With DFT-HSE06, we obtain for the N_{O} defect in MgBeO2 (Pna21) (site at 0.11 0.15 0.43, multiplicity 4, Wyckoff letter a) a transition level ε(3+/2+) measured from the VBM of 0.66 eV, a transition level ε(3+/2+) measured down from the CBM of 5.89 eV, a transition level ε(2+/+) measured from the VBM of 1.09 eV, a transition level ε(2+/+) measured down from the CBM of 5.46 eV, a transition level ε(+/0) measured from the VBM of 1.38 eV and a transition level ε(+/0) measured down from the CBM of 5.18 eV.
Calculations on the Vac_{Bi} defect in Ba2Bi2O7 (Imma) (Wyckoff position 4d (0.25, 0.25, 0.75), chemical potentials set by the host's decomposition products) with r2SCAN with HSE06 band edges (remark: further charges may be stable) yield a formation energy with the Fermi level at midgap of 2.03 eV.
Calculations on the (101) surface of Ag3Sn (I4/mmm) (ending in Ag over Sn) with DFT-r2SCAN yield a work function of 4.2 eV.
With r2SCAN with HSE06 band edges, we obtain for the Vac_{Sc} defect in cubic scandia (Ia-3) (site at 0 0 0, multiplicity 8, Wyckoff letter a) a full width at half maximum of the emission band at room temperature for electron capture at charge -2 of 0.68 eV.
With DFT-HSE06, we obtain for the H_{i} defect in CaBi2HfO6 (R3) a transition level ε(+/−) measured from the VBM of 2.92 eV and a transition level ε(+/−) measured down from the CBM of 1.37 eV.
Calculations on the (021) face of In2Te (Cmcm) (top layer Te, then In) with r2SCAN+rVV10 yield a work function of 4.5 eV.
With DFT-r2SCAN, we obtain for the (001) face of Y4ZrN5 (I4/m) (top layer Y4ZrN5, then Y4ZrN5) a work function of 1.8 eV.
Calculations on the Cu_{Hg} defect in stannite-type Cu2HgSnTe4 (in the growth environment that most promotes this defect) with r2SCAN+rVV10 with HSE06 band edges yield a defect formation energy at the valence band maximum (q = 0) of 0.37 eV and a defect formation energy at the valence band maximum (q = -1) of 0.39 eV.
Calculations on the (100) face of EuSn3 (Pm-3m) (top layer EuSn, then 2 Sn and, on the other side, top layer 2 Sn, then EuSn) with DFT-r2SCAN yield an average surface energy of 0.66 J/m^2 and a mean direction-averaged surface stress (tensile positive) of 0.8 N/m.
Calculations on the (001) surface of RbFeP2O7 (P21/c) (ending in half a plane of O over half a plane of O and Rb, from the bulk band edges) with DFT-HSE06 yield a valence band maximum below the vacuum level of 8.6 eV.
With DFT-HSE06, we obtain for a substitutionally disordered alloy of MoxW1−xSe2 (x = 0.857) (R3m) a conduction band edge near k = (0.33, 0.33, 0.25) relative to the VBM of 1.52 eV.
With r2SCAN+rVV10 with HSE06 band edges, we obtain for the Vac_{W} defect in W2MoSe2S4 (P-6m2) (in the growth environment that most promotes this defect) (remark: further charges may be stable) a formation energy with the Fermi level at midgap of 4.27 eV.
Calculations on the (110) face of dittmarite-type KNiPO4·H2O (top layer H, then O and O, from the bulk band edges) with DFT-HSE06 yield an EA of 0.8 eV.
Calculations on S on O's site in magnesite (MgCO3) (R-3c) with r2SCAN with HSE06 band edges (remark: further charges may be stable) yield an unpaired-spin count for q = +2 of 0.00, an unpaired-spin count for q = +1 of 1 and an unpaired-spin count for q = 0 of 0.00.
With DFT-r2SCAN, we obtain for the (110) face of B2 VMn (top layer VMn, then VMn) a tensile surface stress τ averaged over in-plane directions of -0.1 N/m.
With DFT-r2SCAN, we obtain for the (111) face of RuGa3 (P42/mnm) (top layer a half-occupied layer of Ga, then Ga, from the bulk band edges) an EA of 4.0 eV.